Formula	System	Method	Remark	Quadrupole coupling C_Q of ¹⁷O [MHz]	Field-gradient asymmetry η
InGaZnO4 (amorphous, quench rate = 3 K/ps)	O atom (bonded to 2 In, 1 Ga and 1 Zn; 3.16 Å from the defect) at an O vacancy holding two H (charge +2; as one H on metal and a hydroxyl; the missing O was bonded to 2 In and 1 Ga; nearest metals Ga at 1.9 Å, In at 2.0 Å, In at 2.3 Å, Ga at 3.3 Å and Zn at 3.6 Å)	r²SCAN	such values missed their lab check; a learned potential made the glass	2.75	0.24